Computed values

DFT (r2SCAN) run on Pt3Au2 in R-3m, rhombohedral finished: average atomic basin volume of platinum from Bader analysis = 16.2 Å^3, average atomic basin volume of gold from Bader analysis = 16.0 Å^3